First-principles data

When a surface Ru atom (bonded to 9 Ru, and to C of the adsorbate; 0.2 Å above the adsorbate-free surface's top heavy atom) beside intact adsorbed 1,3-dimethylimidazol-2-ylidene on pristine Ru(0001) (adsorbed at an areal density of 0.99/nm²) is calculated with r²SCAN+rVV10, the lower end of the Ru–Ru bond-length range is 2.69 Å, the longest Ru–Ru bond length is 2.76 Å and the d(Ru–C_ads) is 2.12 Å.